amorphous InGaZnO_x (In/Ga/Zn molar ratio 1/4/1), O atom (bonded to 3 Ga and 1 Zn; 3.47 Å from the defect) at an O vacancy (charge 0; the missing O was bonded to 1 In, 1 Ga and 2 Zn; nearest metals Zn at 1.7 Å, In at 1.7 Å, Zn at 1.8 Å, Ga at 2.4 Å and Ga at 3.6 Å) by r2SCAN (remark: not checked against measurements; a learned potential made the glass; with the core hole its sign may differ) → ΔEB(O 1s, initial state) with respect to the pristine-film O average 0.53 eV, O 1s binding energy shift in the initial-state approximation, relative to the same atom without the defect 0.20 eV